Crystal & Space group & Case & Theory & Remark & Result \\
\hline
NiGeO2 & P1 & - & DFT-HSE06 & - & mean atomic volume 13 Å^3/atom \\
half-Heusler LiAlSi & - & - & DFT-r2SCAN & - & density ρ 1.99 g/cm^3; decomposition energy (negative if stable) -102 meV per atom; cohesive energy per atom 3.53 eV per atom \\
CuCrZrSe4 & Imma & - & PBEsol+DMFT at 600 K with a fixed double counting & - & relative DMFT spectral weight of the magnetic ions at the poorer gap edge (taken as 0 for no gap or a gap set by a wide band) 0.00 % \\
NiVO4 & C2/m & - & r2SCAN+U & - & largest atom-resolved magnetic moment 1.67 Bohr magnetons; magnetization 0.00 T; energy advantage of parallel spin alignment over the best alternative arrangement -1 meV per magnetic atom \\
Ba2MgTe3 & Pnma & compare: mixture & PBEsol against the same mixture relaxed again & - & E(compound) − E(competing-phase mixture) in PBEsol -15 meV per atom \\
Pd5Se4 & P21/c & - & DFT-r2SCAN & - & modulus of elasticity in shear 30 GPa; Young's modulus (Y) 82 GPa \\
BiScSe3 & P21/m & (001) surface & r2SCAN+rVV10 & - & surface energy σ 0.4 J m-2 \\
NaSrYH6 & P-6 & - & DFT-r2SCAN & - & density ρ 3.06 g/cm^3; cohesive energy per atom 2.94 eV per atom \\
Sr3MgTa2O9 (strontium magnesium tantalate) & P-3m1 & - & the RPA on formation and cohesion (on r2SCAN's orbitals) & - & E_coh (RPA) 6.25 eV per atom; formation energy in the random phase approximation -3.306 eV per atom \\
Heusler ScAu2In & - & - & DFT-r2SCAN & - & enthalpy of formation -0.7 eV per atom \\
Hg3BeTe4 & P-43m & - & r2SCAN+rVV10 & - & net magnetization 0.0 μB/atom \\
PCl2F & Pnma & - & diffusion Monte Carlo on cohesion (with LDA's fixed nodes, against r2SCAN+rVV10) & - & ΔE_coh (DMC − DFT) -0.12 eV per atom \\
Ca2PbO4 (dicalcium lead tetraoxide) & Pbam & (111) surface plane & r2SCAN+rVV10 & - & valence band maximum below the vacuum level 5.4 eV \\
Y10NiAl3 (21-31) surface & P63/mmc & - & DFT-r2SCAN & perhaps lowered by a distortion & surface energy σ 1.2 J m-2 \\
MgWRu2 & Fm-3m & - & r2SCAN+DMFT at 600 K with a fixed double counting & - & relative DMFT spectral weight of the magnetic ions at the poorer gap edge (taken as 0 for no gap or a gap set by a wide band) 0.00 % \\
LaCr2Si2C & P4/mmm & - & DFT-r2SCAN & - & mean atomic volume 15 Å^3/atom \\
Ti4MoC4 & I4/m & - & DFT-r2SCAN & - & strain at ultimate tensile strength (UTS) 24 %; ideal tensile strength along the c axis 33.0 GPa \\
Ba2ZnSe3 & Pnma & - & r2SCAN+rVV10 & - & incompressibility 42 GPa \\
In2AlAs3 & Cc & - & DFT-r2SCAN & - & modulus of elasticity in shear 34 GPa; Young's modulus (Y) 86 GPa \\
Na4(O2)3 & R3c & non-spin-polarized & DFT-r2SCAN & - & mean atomic volume 12 Å^3/atom \\
Li2Cd3O4 & R-3m & - & DFT-HSE06 & - & calculated VBM–CBM gap 1.9 eV \\
SrMg2Bi2 (0001) surface & P-3m1 & - & DFT-r2SCAN & - & surface energy σ 0.5 J m-2 \\
Sc4PdZn3 (110) surface & P4/mmm & - & DFT-r2SCAN & - & surface energy σ 1.4 J m-2 \\
TmCoGa3 (100) surface & Pnma & - & DFT-r2SCAN & - & surface energy σ 1.4 J m-2 \\